With DFT (PBEsol), we obtain for monoclinic lutetium niobate in C2/m, No. 12 a volume of 14.6 Å³ per atom. Calculations on Ga_In (q = 0) (site 3 of 5) in monoclinic Ga3In5N8 in Pm, No. 6 (32-atom cell, μi = μi(pure element)) with MACE-MPA-0 (machine-learned potential) yield a defect formation energy of -0.79 eV. Calculations on a (10-10)-oriented surface of hexagonal AlPtHf in P-62m, No. 189 (d_slab = 12.3 Å) with DFT (r2SCAN) yield a work function of 4.04 eV. With hybrid DFT (HSE06), we obtain for a two-dimensional (2D) nanosheet of rhombohedral PtSn2Se6 in R-3, No. 148 (1-layer slab) a theoretical band gap of 2.15 eV. With hybrid DFT (HSE06), we obtain for Ge_Sn in LiNbO3-type zinc metastannate (1 of 8 replaced) a theoretical widest gap near the Fermi level of 3.085 eV and a theoretical gap between filled and empty levels of 3.085 eV. Experimentally, undoped ZnSnO3 (R3c) has a band gap of 3.4 eV. With MACE-MPA-0 (machine-learned potential), we obtain for tetragonal Co2NbTi3 in P4/mmm, No. 123 an elastic constant C44 of 48.55 GPa, a Poisson's ratio (Hill average) of 0.415, a longitudinal speed of sound in a polycrystal of 5.373 km/s, a transverse speed of sound in a polycrystal of 2.045 km/s and an elastic Debye temperature of 282.2 K. With DFT (r2SCAN), we obtain for Bi_Sr in cubic Ca3SrO4 in Pm-3m, No. 221 (1 of 4 replaced) a lattice constant a of 4.890 Å, a mean distance from the doped site to its 6 nearest neighbours of 2.392 Å and a change in volume per atom of -0.675 %. With PBEsol+DMFT, we obtain for orthorhombic Ni6PtMn5 in Pmmm, No. 47 a largest lasting moment of a d shell in the paramagnet of 3.557 μB and a largest instantaneous moment of a d shell of 3.708 μB. Calculations on a (100)-oriented surface of tetragonal ZnLaAs2 in P4/nmm, No. 129 (d_slab = 8.1 Å) with GAM yield a density of states within about 0.2 eV of the Fermi level of 0.318 states/eV per atom. With DFT (LDA), we obtain for Ca_Mg (q = 0) in rhombohedral Mg3Ca4 in R-3, No. 148 (28-atom host supercell) a density of states within about 0.4 eV of the Fermi level of 0.910 states/eV per atom. With r2SCAN+rVV10, we obtain for monoclinic PtSnTiS6 in Cm, No. 8 a volume of 20.5 Å³ per atom. With N12, we obtain for a two-dimensional (2D) nanosheet of orthorhombic Sc2O2ClBr in Pmm2, No. 25 (thickness of 2 layers) a mean electron mass of 1.23 electron masses. With hybrid DFT (HSE06), we obtain for Pd_Mg (q = 0) in tetragonal Ga8PdMg2 in P4/mmm, No. 123 (33-atom cell, μi = μi(pure element)) (remark: doubtful: it includes the strain energy of another functional's geometry) a defect formation energy of -0.69 eV. Calculations on tetragonal AlCo2W in P4/mmm, No. 123 with DFT (PBEsol) yield a density of states within about 0.4 eV of the Fermi level of 0.570 states/eV per atom. Calculations on a two-dimensional (2D) nanosheet of monoclinic ZrHfS2Se2 in C2/m, No. 12 (thickness of 5 layers) with rVV10 yield an electron affinity of 5.33 eV. Calculations on V_Rh (q = 0) (4-fold site) in tetragonal Zn2Rh2Sr in I4/mmm, No. 139 (30-atom host supercell) with DFT (r2SCAN) yield a density of states within about 0.4 eV of the Fermi level of 0.485 states/eV per atom. With DFT (PBEsol), we obtain for the (101) surface of Ti5Te4 in I4/m (10.3 Å film) a density of states within about 0.2 eV of the Fermi level of 0.989 states/eV per atom. Calculations on a (11-20)-oriented surface of rhombohedral zirconium(IV) nitride in R-3m, No. 166 (d_slab = 3.4 Å) with hybrid DFT (HSE06) yield a theoretical band gap of 2.14 eV. Experiment gives bulk Zr3N4 (cubic (c-Zr3N4), I-43d) a band gap of 1.6 eV. With hybrid DFT (HSE06), we obtain for a (11-20)-oriented surface of rhombohedral Cu2AgNi in R3m, No. 160 (d_slab = 6.6 Å) a density of states within about 0.2 eV of the Fermi level of 0.220 states/eV per atom, a spin polarisation near the Fermi level of -2.66 % and a largest spin moment on one atom of 1.041 μB. With DFT (r2SCAN), we obtain for Ni_Al in cubic double perovskite strontium aluminum niobate (1 of 4 replaced) (remark: doubtful) a net spin moment of the cell of 1 μB and a largest spin moment on one atom of 1.026 μB. With hybrid DFT (HSE06), we obtain for a (10-10)-oriented surface of rhombohedral AlCu2IrSc4 in R-3m, No. 166 (d_slab = 5.3 Å) a density of states within about 0.2 eV of the Fermi level of 0.635 states/eV per atom. With DFT (r2SCAN), we obtain for orthorhombic SnTi2 in Cmcm, No. 63 a lattice constant a of 3.593 Å, a lattice constant b of 13.82 Å and a lattice constant c of 4.422 Å. Calculations on Si_Ga (next to 1 Au and 2 Ga) in monoclinic Ga4Au2Sc3 in C2/m, No. 12 (1 of 16 replaced) with DFT (r2SCAN) yield a density of states within about 0.4 eV of the Fermi level of 0.430 states/eV per atom. Calculations on O_Se in pyrite-type palladium diselenide (1 of 16 replaced) with hybrid DFT (HSE06) yield a density of states within about 0.4 eV of the Fermi level of 0.444 states/eV per atom.